RbPd4S2 (space group P42/mnm)
functional: r²SCAN
ΔH_f: -0.43 eV atom⁻¹

Mg3Te2Se (space group Cc), interstitial Al
functional: r2SCAN+rVV10, against HSE06's band edges
E_C − E_D: 0.43 eV
acceptor level above the VBM: 2.93 eV
deepest defect energy level (above the VBM or below the CBM, whichever is closer): 1.11 eV

triclinic Al2TeS5 (space group P1)
functional: r2SCAN+rVV10
closest approach in energy of the next band to the lowest conduction band in the vicinity of the CBM: 0.39 eV
minimum directional electron effective mass: 0.37 m0
heaviest principal electron mass: 4.42 m0
abs(E_c↑ − E_c↓): 0.00 eV
energy of the next band above the CBM at the same k-point, relative to the CBM: 0.48 eV
minimum energy spacing between the highest and second-highest valence bands near the band edge: 0.19 eV

orthorhombic Rb2Zn3GeP4 (space group C222)
functional: r²SCAN
ΔH_f: -0.41 eV atom⁻¹

Ba3FeN3 (space group P63/m)
functional: r²SCAN
ΔH_f: -0.74 eV atom⁻¹

rhombohedral Li4TaNb3O12 (space group R3), point defect N_O
functional: r2SCAN, against HSE06's band edges
defect-related photoluminescence (PL) peak energy: 1.83 eV
classical energy barrier to non-radiative capture at the defect: 0.68 eV

SrIn3 (space group P63/mmc), (10-11) surface
functional: r²SCAN
surface formation energy: 0.58 J m⁻²

cubic SnV2O7 (space group Pa-3)
functional: r²SCAN
net spin moment: 0.00 Bohr magnetons per atom